First-principles data

Within DFT-PBE, bromine at the sulfur position in cubic Cd4Se3S (#215) (substitution level 1/4) is found to have an energy of substitution of 0.28 eV.
Co substituting for Mn in MnB2 (P6/mmm) (1 in 8) was studied in DFT-PBE (remark: not the ground state), where its energy of substitution equals 1.16 eV.
Within RPBE, nitrogen at the oxygen position (next to 2 Zr) in tetragonal Ba2ZrTiO6 (#99) (substitution level 1/24) (remark: doubtful: it includes the strain energy of another functional's geometry) is found to have an energy of substitution of 5.23 eV.
Within DFT-PBEsol, manganese at the chromium position in rhombohedral CrFeO3 (#155) (substitution level 1/8) is found to have an energy of substitution of 0.66 eV.
Within PET-OMat-S (machine-learned potential), cadmium at the indium position in hexagonal In2GaAlO6 (#187) (substitution level 1/6) is found to have an energy of substitution of 2.52 eV.
Lead at the niobium position in orthorhombic Zr2NbMoN4 (#25) (substitution level 1/4) was studied in r2SCAN+rVV10, where its energy of substitution equals 4.33 eV.
Within DFT-PBEsol, scandium at the zirconium position in rhombohedral Zr2Rh4AlPb (#166) (substitution level 1/8) is found to have an energy of substitution of -0.31 eV.
Bismuth at the tantalum position in monoclinic TaTe4 (tantalum tetratelluride) (#15) (substitution level 1/6) was studied in DFT-PBE (remark: doubtful), where its energy of substitution equals 1.83 eV.
Ti substituting for Fe in rhombohedral BiFeO3 (R3c) (1 in 6) was studied in r2SCAN+rVV10 (remark: doubtful: it includes the strain energy of another functional's geometry), where its energy of substitution equals -4.12 eV.
Within SevenNet-0 (machine-learned potential), manganese at the nickel position (site 1 of 2) in orthorhombic CoNi3Si8 (#65) (substitution level 1/6) is found to have an energy of substitution of 0.04 eV.
Within SevenNet-l3i5+D3(BJ) (machine-learned potential), As substituting for S in Hf2SSe3 (P3m1) (1 in 4) is found to have an energy of substitution of 2.41 eV.
Germanium at the silicon position in tetragonal diplatinum silicide (substitution level 1/8) was studied in DFT-PBE (remark: doubtful), where its energy of substitution equals 1.03 eV.
Within revTPSS, Cl substituting for N in Hf2CN (P4/mmm) (1 in 8) (remark: doubtful: it includes the strain energy of another functional's geometry) is found to have an energy of substitution of 4.10 eV.
Within MACE-MPA-0 (machine-learned potential), vanadium at the tantalum position in hexagonal TaWS4 (#187) (substitution level 1/4) (remark: doubtful: it includes the strain energy of another functional's geometry) is found to have an energy of substitution of 0.60 eV.
Fluorine at the oxygen position (site 3 of 3) in orthorhombic Sn3GeO8 (#71) (substitution level 1/16) was studied in DFT-PBEsol, where its energy of substitution equals 0.23 eV.
Arsenic at the selenium position (site 1 of 3) in monoclinic Al2Se3 (dialuminum triselenide) (#9) (substitution level 1/18) was studied in PET-OMat-S+D3(BJ) (machine-learned potential), where its energy of substitution equals 1.93 eV.